[PBE0-D3(BJ)/SMD//B3LYP-D4] process H2O + Hf(OH)3(NHHf(OH)3) → Hf(OH)3(NH2) + Hf(OH)4 in the aqueous phase, un-ionized molecules at 1 M in pure water, without explicit solvation (remark: checked against only a few measurements): Gibbs energy of reaction at 25 °C = -59.8 kJ/mol
[LC-ωPBE-D3(BJ)/SMD//B3LYP-D4] reaction CH3COOH + Si(OH)3(N(SiH3)2) → Si(OH)3(OC(O)(CH3)) + SiH3(NHSiH3) in aqueous solution, un-ionized molecules at 1 M in pure water, without explicit solvation (remark: checked against only a few measurements): Gibbs energy of reaction at 25 °C = -10.2 kJ/mol
[r2SCAN-D4/SMD//B3LYP-D4] formation of GeH2(GeH3)(ONH2) and H2 from NH2OH and GeH3(GeH3) in aqueous solution, un-ionized molecules at 1 M in pure water, without explicit solvation (remark: checked against only a few measurements): Gibbs energy of reaction at 25 °C = 5.4 kJ/mol
[ωB97M-V/C-PCM//B3LYP-D4] formation of GeH(ONH2)(SiH3)2 and H2 from NH2OH and GeH2(SiH3)2 in aqueous solution, un-ionized molecules at 1 M in pure water, without explicit solvation (remark: checked against only a few measurements): Gibbs energy of reaction at 25 °C = 13.3 kJ/mol